PBEsol predicts that a neutral Ga antisite on the Mg site in Ga₁₂Mg (Im3̄, no. 204) (52-atom host supercell, Mg-rich regime) (remark: doubtful: the cell's symmetry or starting geometry may have kept it from a lower structure) has a ΔEf of 0.54 eV.
r2SCAN predicts that a neutral F interstitial in RbInP (C2/m) (36-atom cell, from the pure elements) has a ΔEf of -3.56 eV.
PET-OMat-S (machine-learned potential) predicts that a neutral Se vacancy (site 2 of 7) in ordered W₀.₂₅Mo₀.₇₅S₀.₂₅Se₁.₇₅ (P3m1, no. 156) (36-atom cell, μi = μi(pure element)) (remark: doubtful: it includes the strain energy of another functional's geometry) has a ΔEf of 2.93 eV.
PBEsol+D3 predicts that the neutral H interstitial in AlGaIn₄As₆ (Pm, no. 6) (24-atom cell, μi = μi(pure element)) (remark: doubtful: it includes the strain energy of another functional's geometry) has a ΔEf of 1.10 eV.
PET-OMat-S (machine-learned potential) predicts that a neutral Zn antisite on the Se site (site 2 of 3) in ordered ZnS₀.₅Se₀.₅ (P1, no. 1) (36-atom cell, μi = μi(pure element)) has a ΔEf of 3.92 eV.
r2SCAN+D4 predicts that a neutral P antisite on the Ga site (site 4 of 5) in Al₂Ga₅P₇ (R3m, no. 160) (42-atom cell, μi = μi(pure element)) has a ΔEf of 3.19 eV.
r2SCAN predicts that a neutral Ge-on-Si antisite in HfGeSiN4 (I212121) (28-atom cell, from the pure elements) has a ΔEf of 2.73 eV.
HSE06 predicts that a neutral Y interstitial in LaYPS (R3m) (52-atom cell, from the pure elements) (remark: doubtful: it includes the strain energy of another functional's geometry) has a ΔEf of 4.96 eV.
PET-MAD-S 1.6 (machine-learned potential) predicts that a neutral Rh vacancy (5-fold site) in La2Rh3AlSi4 (P-4m2) (30-atom cell, from the pure elements) has a ΔEf of 1.92 eV.
LDA predicts that a neutral Sn interstitial in CaB12Sn (Fm-3m) (56-atom cell, from the pure elements) (remark: doubtful: it includes the strain energy of another functional's geometry) has a ΔEf of 4.35 eV.
LDA predicts that a neutral Cd vacancy (site 3 of 3) in MgCd3Zn2O6 (Pm) (24-atom cell, from the pure elements) (remark: doubtful: it includes the strain energy of another functional's geometry) has a ΔEf of 5.48 eV.
PBEsol predicts that a neutral Pt antisite on the Zn site (site 2 of 2) in Zn₃Pt₁₂Nb (P4/mmm, no. 123) (32-atom cell, μi = μi(pure element)) has a ΔEf of 1.50 eV.